Calculated properties

compound, symmetry, case, method, average outward movement of the atoms coordinating the defect site [angstrom], maximum change in position of a host atom [angstrom]
Ga3S4, I41/amd, "neutral Ga vacancy (4-fold site), supercell of 28 atoms", PBEsol, 0.004, 0.168
TaNbW2Co8, P3m1, "neutral Co vacancy (site 1 of 4), supercell of 36 atoms", r2SCAN, -0.073, 0.083
In3N2P, P3m1, "neutral In vacancy (site 6 of 6), 36-atom cell", r2SCAN, 0.472, 0.671
Mo3Cr, Pm-3n, "neutral Mo vacancy, supercell of 32 atoms", r2SCAN, -0.037, 0.155
MgCd4S2Se3, Cm, "neutral S vacancy (next to 4 Cd), supercell of 30 atoms", HSE06, -0.223, 0.649
In4Ga2Se5S, P3m1, "neutral S-on-Se antisite (site 2 of 5), 36-atom cell", r2SCAN+D3(BJ), -0.042, 0.043
Ca2Pt4Al3Si, P-4m2, "neutral Ca-on-Pt antisite (site 1 of 3), supercell of 30 atoms", r2SCAN, 0.278, 0.284
La2Rh3Co2B4, Fmmm, "neutral Rh-on-La antisite, supercell of 33 atoms", r2SCAN, -0.025, 0.367
Sr2Pd4GeBi3, P-4m2, "neutral Pd-on-Bi antisite (5-fold site), 30-atom cell", r2SCAN, -0.156, 0.254
Cu4SnSb, F-43m, "neutral Sn-on-Sb antisite, 24-atom cell", r2SCAN, -0.013, 0.015
GaAl2P3, P3m1, "neutral Al-on-P antisite (site 2 of 6), 48-atom cell", r2SCAN, 0.111, 0.132
RaAg2SnS4, I222, "neutral Sn vacancy, supercell of 32 atoms", r2SCAN, 0.009, 0.219